{"formula": "Sr3Pt8Zn", "sg": "Cm", "case": "neutral Pt vacancy (site 2 of 4), 36-atom cell, from the pure elements", "xc": "PET-OMat-S (machine-learned potential)", "formation enthalpy [eV]": 1.9}
{"formula": "ScSbSe2S", "sg": "Pm", "xc": "PET-OMat-S+D3(BJ) (machine-learned potential)", "bulk modulus K [GPa]": 36}
{"formula": "SrLaCu2As2", "sg": "P-3m1", "case": "(11-20) surface, 8.3 Å film", "xc": "r²SCAN", "surface energy [J/m2]": 1.1}
{"formula": "orthorhombic Ta5W", "sg": "#65", "case": "neutral Ta vacancy (next to 12 Ta and 2 W), 24-atom cell", "xc": "r2SCAN+SOC", "N(E) within ~0.4 eV of EF [states/eV per atom]": 1.058}
{"formula": "cubic HfVCo4", "sg": "#216", "case": "neutral Co vacancy, 24-atom cell", "xc": "optB86b-vdW", "remark": "doubtful", "total spin moment per cell [μ_B]": 0.044, "maximum atom-resolved spin moment [μ_B]": 0.011}
{"formula": "tetragonal La5RuTe4", "sg": "#87", "xc": "PET-OMAD-S (machine-learned potential)", "Voigt–Reuss–Hill shear modulus [GPa]": 22.47, "Young's modulus E in the Hill approximation [GPa]": 59.02, "C11 [GPa]": 113.5, "C12 [GPa]": 35.20, "C13 [GPa]": 12.96, "C33 [GPa]": 125.6}
{"formula": "rhombohedral Ti4C3Bi", "sg": "#166", "case": "(11-20) facet, 4.7 Å film", "xc": "mBEEF", "work function [eV]": 4.0}
{"formula": "tetragonal Rb2RuCl4Br2", "sg": "#139", "xc": "LDA", "total magnetic moment per atom [Bohr magnetons per atom]": 0.2}